Simulation summary

compound	space group	system	theory	remark	result	measured
CsZn₂As₂	I4/mmm	(211) surface	r2SCAN	-	surface energy σ 0.40 J m-2	-
Ge<sub>3</sub>Ni<sub>5</sub>Sr<sub>2</sub>(10-17)	R-3m, no. 166	NSP calculation	r2SCAN	-	surface energy σ 1.23 J m-2	-
Bi5V3O15	P1	-	r²SCAN+U	-	V/N 14.0 Å3/atom	-
Ga<sub>3</sub>MnNi<sub>4</sub>(01-18)	R-3m, no. 166	-	r2SCAN	-	surface energy σ 1.42 J m-2	-
monoclinic copper oxoselenite	-	-	r²SCAN+U	with a line 83% as strong at 684 cm⁻¹	strongest IR peak wavenumber 725 cm⁻¹	-
Cs<sub>2</sub>Ni<sub>2</sub>O<sub>12</sub>W<sub>3</sub>	P2<sub>1</sub>3, no. 198	temperature: 300	Boltzmann equation in r²SCAN	without scattering by spins	directionally averaged lattice thermal conductivity κ<sub>L</sub> at 300 K from the r2SCAN phonon BTE 0.86 W/mK; lowest directional κ<sub>L</sub> at 300 K (r2SCAN, phonon BTE) 0.86 W/mK; max-to-min anisotropy ratio of the phonon thermal conductivity at 300 K from r²SCAN BTE calculations 1.00	-
Ge<sub>2</sub>La<sub>3</sub>N<sub>11</sub>Si<sub>2</sub>Ti<sub>2</sub>(1 1 0)	Pba2, no. 32	-	r2SCAN	-	surface energy σ 1.70 J m-2	-
rocksalt lanthanum monoxide(3 1 1)	-	-	r2SCAN	-	surface energy σ 1.04 J m-2	-
rhombohedral samarium oxide fluoride	-	-	r2SCAN	-	calculated density 7.23 g cm⁻³; decomposition energy ΔE<sub>d</sub> (compound minus competing phases) -50 meV/atom	SmOF (phase not stated): density 7.17 g/cm³
MgSe<sub>5</sub>Zn<sub>4</sub>	P3m1, no. 156	-	r2SCAN	-	bulk modulus K 61 GPa	-
BeNbTe	Cmcm, no. 63	-	r²SCAN+rVV10	-	E<sub>f</sub> -0.40 eV atom⁻¹	-
Al<sub>4</sub>CuSc(1 1 4)	I4/mmm, no. 139	-	r2SCAN	-	surface energy σ 1.40 J m-2	-
CdMgSb<sub>4</sub>	C2, no. 5	-	r2SCAN	-	r2SCAN electron-phonon coupling constant λ at a doping of 0.1 holes per atom 1.15; r2SCAN ω<sub>ln</sub> for hole doping of 0.1 per atom 6.7 meV; anisotropic T<sub>c</sub> at a doping of 0.1 holes per atom (r2SCAN) 6.9 K; r2SCAN T<sub>c</sub> for p-type doping of 0.1 holes per atom 6.7 K	-
NaAsTeO$_{6}$	P321, No. 150	-	r²SCAN+rVV10	-	calculated density 5.42 g cm⁻³; decomposition energy ΔE<sub>d</sub> (compound minus competing phases) 69 meV/atom; atomization energy per atom 4.02 eV atom⁻¹	-
Bi<sub>4</sub>Nb<sub>12</sub>O<sub>13</sub>Ta<sub>6</sub>	P4mm, no. 99	-	r2SCAN	-	net spin moment 0.01 μB/atom	-
lanthanum tristannide(0001)	R-3m, no. 166	-	LDA	-	surface energy σ 0.61 J m-2	-
Be2ZnAs2	P-421m	temperature: 300	HSE06	-	BTE-calculated κ<sub>latt</sub> in the direction of easiest heat flow at 300 K (DFT-HSE06) 8.33 W/mK; average isotopically pure lattice thermal conductivity at 300 K (BTE, HSE06) 8.12 W/mK; relative contribution of four-phonon processes to the scattering of heat-carrying modes at 300 K, from the Boltzmann transport equation with HSE06 7.3 %; HSE06 BTE mean free path Λ<sub>50</sub> at 50% thermal conductivity accumulation at 300 K 97.3 nm; 300 K lattice thermal conductivity (LTC) along a from the Peierls–Boltzmann equation using HSE06 7.84 W/mK; κ<sub>L</sub> along b at 300 K (BTE, HSE06) 7.84 W/mK	-
GaAl3Sb4	P-43m	temperature: 300	r²SCAN+rVV10	-	phonon thermal conductivity κ<sub>ph</sub> in the direction where it is highest, from the Boltzmann equation with r2SCAN at 300 K 41.28 W/mK; isotopically pure average lattice thermal conductivity at 300 K (r2SCAN, BTE) 42.19 W/mK; fractional four-phonon contribution to the inverse lifetime of heat-carrying phonons at 300 K from Boltzmann transport theory at the r2SCAN level 16.7 %; phonon MFP at 50% of cumulative κ<sub>L</sub> at 300 K from the Boltzmann transport equation with r2SCAN 746.5 nm; lattice thermal conductivity κ<sub>a</sub> at 300 K from r2SCAN BTE calculations 41.28 W/mK; b-axis κ<sub>l</sub> at T = 300 K obtained by solving the BTE with the r²SCAN functional 41.28 W/mK	-
BrCdCl(11-20)	R3m, no. 160	-	r²SCAN+rVV10	-	surface energy σ 0.37 J m-2	-
tribarium tungstate	P2<sub>1</sub>/c, no. 14	temperature: 300	Boltzmann equation in r²SCAN+U	-	average lattice thermal conductivity at 300 K from the Boltzmann transport equation with r2SCAN+U 0.81 W/mK; lattice thermal conductivity along the least conductive direction at 300 K (BTE, r2SCAN+U) 0.70 W/mK; ratio of maximum to minimum directional lattice thermal conductivity at 300 K from the Boltzmann transport equation with r2SCAN+U 1.37; mean relative phonon linewidth at 300 K (r2SCAN+U) 6.2 %; fraction of the lattice thermal conductivity from wave-like tunneling at 300 K in r2SCAN with a Hubbard U correction 55 %	-
hieratite (potassium silicofluoride)	-	-	r2SCAN	-	elastic shear modulus 12 GPa; tensile modulus 31 GPa	-
Sb4Se5S	R-3m	-	r²SCAN+rVV10	-	bulk modulus K 36 GPa	-
Sr2YbMgSi2O8	P21/c	-	r2SCAN	-	bulk modulus K 110 GPa	-
BaBiK(0001)	P6<sub>3</sub>/mmc, no. 194	-	r2SCAN	-	valence band maximum below the vacuum level 2.80 eV	-